Simulation summary

1. cubic copper in Fm-3m, Al_Cu–W_Cu defect pair, 108-site supercell, 4.42 Å apart, on lattice sites 4.37 Å apart, sharing 2 host neighbours: DFT-r2SCAN (remark: this method missed its lab check on indium's pairs in Cu and Ag) binding energy (positive for attraction) 0.041 eV
2. hexagonal ruthenium metal in P63/mmc, N_i–P_Ru defect pair, 96-site supercell, 3.50 Å apart, sharing 1 host neighbour, N beside 6 Ru: RPBE on rescaled r2SCAN geometries (remark: not checked against measurements; the interaction reaches far, so further shells and periodic images may matter) binding energy (positive for attraction) 0.118 eV
3. Mo in Im-3m, B-N pair (interstitial B and interstitial N), 108-site supercell, 1.56 Å apart, sharing 3 host neighbours, B beside 6 Mo, N beside 4 Mo: PBEsol on rescaled r2SCAN geometries (remark: not checked against measurements; the interaction reaches far, so further shells and periodic images may matter) binding energy (positive for attraction) -0.601 eV